Simulation summary

Si–Si scission by OH⁻(aq) at SiH-Si in a Si(111) cluster model (corner site, H-terminated Si10 cage), reactants plus 3 explicit H2O, etchant conc. 1 M, direct non-adduct route; ωB97M-V/C-PCM//B3LYP-D4 (remark: this method missed its lab check; the change with temperature is unreliable); common logarithm of the transition-state theory (TST) rate per bond per second in 1 molar etchant at 80 °C 1.6
the aqueous cleavage of the Si-N bond of Si(NH2)F2-NH2 (a cluster model of silicon nitride) by water, 3 further explicit waters, in pure water, associative path; PBE0-D3(BJ)/SMD//B3LYP-D4 (remark: this method missed its lab check; the change with temperature is unreliable; ωB97M-V's Si-N barriers are far below those from measured etch rates); log10(k_Eyring/s⁻¹) per bond at 80 °C in pure water 6.3; log10(k_Eyring/s⁻¹) per bond at 160 °C in pure water 5.8
Si–Ge oxidation by H2O2(aq) in SiGe modeled as the Si(GeH3)3-GeH3 cluster, reactants plus 3 explicit H2O, etchant conc. 1 M, multistep oxidative route; ωB97M-V/C-PCM//B3LYP-D4 (remark: this method missed its lab check; the change with temperature is unreliable; ωB97M-V's barriers for Ge and SiGe are far above those from measured etch rates); common logarithm of the transition-state theory (TST) rate per bond per second in 1 molar etchant at 80 °C -9.3
Si–Cl bond cleavage in SiCl3-Cl by HF in aqueous solution, 3 additional explicit water molecules, 1 M etchant, associative mechanism; PBE0-D3(BJ)/SMD//B3LYP-D4 (remark: this method missed its lab check; the change with temperature is unreliable); common logarithm of the transition-state theory (TST) rate per bond per second in 1 molar etchant at 80 °C 2.3
the aqueous cleavage of the Ge-O bond of Ge(OH)3-OGe(OH)3 (a cluster model of GeO2) by H3PO4, 3 further explicit waters, etchant at 1 mol/L, associative path; r2SCAN-D4/SMD//B3LYP-D4 (remark: this method missed its lab check; the change with temperature is unreliable); common logarithm of the transition-state theory (TST) rate per bond per second in 1 molar etchant at 80 °C 8.2; common logarithm of the transition-state theory (TST) rate per bond per second in 1 molar etchant at 160 °C 6.6
B–O bond cleavage in B(OH)2-OSi(OH)3 (a borosilicate glass cluster model) by H2F3⁻ in aqueous solution, 3 additional explicit water molecules, 1 M etchant, associative mechanism; PBE0-D3(BJ)/SMD//B3LYP-D4 (remark: this method missed its lab check; the change with temperature is unreliable); common logarithm of the transition-state theory (TST) rate per bond per second in 1 molar etchant at 80 °C 5.6
aqueous cleavage of the Si-O bond of Si(OH)-O at a bridgehead of the cage Si(OSiH2O)3SiH (a cluster model of SiO2) by acid hydrolysis with H3O⁺, 3 additional explicit water molecules, 1 M etchant, associative mechanism; ωB97M-V/C-PCM//B3LYP-D4 (remark: this method missed its lab check; the change with temperature is unreliable; probably too high, as the hydronium must stay beside the bond); common logarithm of the transition-state theory (TST) rate per bond per second in 1 molar etchant at 80 °C -3.1; common logarithm of the transition-state theory (TST) rate per bond per second in 1 molar etchant at 160 °C -2.2
Si–H bond oxidation by peracetic acid (PAA) in water for the Si(GeH3)2(SiH3)-H cluster model of SiGe, 3 additional explicit water molecules, 1 M etchant, single-step oxidation; PBE0-D3(BJ)/SMD//B3LYP-D4 (remark: this method missed its lab check; the change with temperature is unreliable; B3LYP-D4 and ωB97M-V disagree, so the saddle may be misplaced); common logarithm of the transition-state theory (TST) rate per bond per second in 1 molar etchant at 80 °C -4.6
Si(CH3)(OH)2-OSi(OH)3 + H2O reaction (aqueous, H3PO4-assisted, Si-O cleavage, low-k OSG cluster model), reactants plus 3 explicit H2O, etchant conc. 1 M, direct non-adduct route; r2SCAN-D4/SMD//B3LYP-D4 (remark: this method missed its lab check; the change with temperature is unreliable); common logarithm of the transition-state theory (TST) rate per bond per second in 1 molar etchant at 80 °C 0.0; common logarithm of the transition-state theory (TST) rate per bond per second in 1 molar etchant at 160 °C 0.2
aqueous-phase silicon–oxygen bond scission by OH⁻ in silicon oxynitride modeled as the Si(NH2)2(OH)-OSiH3 cluster, 3 additional explicit water molecules, 1 M etchant, associative mechanism; r2SCAN-D4/SMD//B3LYP-D4 (remark: this method missed its lab check; the change with temperature is unreliable); common logarithm of the transition-state theory (TST) rate per bond per second in 1 molar etchant at 80 °C 4.4
OH⁻ attack on a Sn(OH)3-OSn(OH)3 cluster representing SnO2 with Sn–O bond rupture in aqueous medium, no further explicit waters, etchant at 1 mol/L, hydrolysis; ωB97M-V/C-PCM//B3LYP-D4 (remark: this method missed its lab check; the change with temperature is unreliable; the metal has fewer neighbors than in many solids, so may react far more easily than its film; the metal may hold too few waters; with so few waters the separated reactants lie too high, so the etchant seems too reactive; ωB97M-V's barriers on metals are below measured ones; forms with a further bridge, which can be much lower, were left out); common logarithm of the transition-state theory (TST) rate per bond per second in 1 molar etchant at 80 °C -3.9
aqueous oxidation of the Si-Si bond of SiH3-SiH3 (a cluster model of silicon) by peracetic acid, 3 additional explicit water molecules, 1 M etchant, single-step oxidation; r2SCAN-D4/SMD//B3LYP-D4 (remark: this method missed its lab check; the change with temperature is unreliable); common logarithm of the transition-state theory (TST) rate per bond per second in 1 molar etchant at 80 °C 0.3
acid hydrolysis of the B-O bond in BF2-OSi(OH)3 (a borosilicate glass cluster model) with H3O⁺ in aqueous solution, 3 additional explicit water molecules, 1 M etchant, associative mechanism; LC-ωPBE-D3(BJ)/SMD//B3LYP-D4 (remark: this method missed its lab check; the change with temperature is unreliable; rough, as its top isn't a saddle; a lower path may exist; probably too high, as the hydronium must stay beside the bond); common logarithm of the transition-state theory (TST) rate per bond per second in 1 molar etchant at 80 °C 4.2; common logarithm of the transition-state theory (TST) rate per bond per second in 1 molar etchant at 160 °C 4.0
HF attack on a Ge(OH)2F-OSiH3 cluster representing oxidized SiGe with Ge–O bond rupture in aqueous medium, 3 additional explicit water molecules, 1 M etchant, associative mechanism; r2SCAN-D4/SMD//B3LYP-D4 (remark: this method missed its lab check; the change with temperature is unreliable); common logarithm of the transition-state theory (TST) rate per bond per second in 1 molar etchant at 80 °C 7.8
aqueous cleavage of the Si-N bond of Si(NH2)2F-NHSiH3 (a cluster model of silicon nitride) by H2O2 (keeping its O-O bond), 3 additional explicit water molecules, 1 M etchant, associative mechanism; r2SCAN-D4/SMD//B3LYP-D4 (remark: this method missed its lab check; the change with temperature is unreliable; probably overstates the barrier, as another protonated group would leave first; ωB97M-V's Si-N barriers are far below those from measured etch rates); common logarithm of the transition-state theory (TST) rate per bond per second in 1 molar etchant at 80 °C 6.1
the aqueous cleavage of the Si-O bond of Si(CH3)3-OSiH3 (a cluster model of a low-k organosilicate) by water, 3 further explicit waters, in pure water, direct path with no adduct; r2SCAN-D4/SMD//B3LYP-D4 (remark: this method missed its lab check; the change with temperature is unreliable); log10(k_Eyring/s⁻¹) per bond at 80 °C in pure water -9.1; log10(k_Eyring/s⁻¹) per bond at 160 °C in pure water -6.6